First-principles data

Formula & Symmetry & Case & Functional & Remark & Result \\
\hline
wurtzite AlN & P63mc & Au on Al's site, charge -2 & DFT (r2SCAN) & such values missed their lab check, which had only other elements & initial-state chemical shift of the aluminum 2p binding energy for one atom 2.9 Å from the centre of the defect, referenced to the perfect lattice -0.97 eV; mean initial-state Al 2p binding energy shift of 2 atoms at 3.0 Å from the defect centre, relative to the pristine crystal -0.98 eV; mean initial-state Al 2p binding energy shift of 6 atoms at 3.1 Å from the defect centre, relative to the pristine crystal -1.14 eV; initial-state chemical shift of the aluminum 2p binding energy for one atom 3.2 Å from the centre of the defect, referenced to the perfect lattice -1.11 eV; initial-state chemical shift of the aluminum 2p binding energy for one atom 3.3 Å from the centre of the defect, referenced to the perfect lattice -1.13 eV \\
sapphire (Al2O3) & - & Y–Si defect pair (Y_Al–Si_Al), charge state +1 & DFT (r2SCAN) & such values missed their lab check, which had only other elements & mean initial-state Al 2p binding energy shift of 2 atoms at 2.9 Å from the defect centre, relative to the pristine crystal 0.43 eV; mean initial-state Al 2p binding energy shift of 3 atoms at 3.0 Å from the defect centre, relative to the pristine crystal 0.36 eV \\